DFT results

compound; symmetry; system; theory; thermopower at 900 K for a doping level of 1e+18 cm⁻³ [μV K⁻¹]; thermopower at 900 K for a doping level of 1e+19 cm⁻³ [μV K⁻¹]; thermopower at 900 K for a doping level of 1e+20 cm⁻³ [μV K⁻¹]; thermopower at 900 K for a doping level of 1e+21 cm⁻³ [μV K⁻¹]
Ag2Ga2Te3Se; #5; hole-type charge carriers; HSE06 + SOC; 609; 415; 235; 95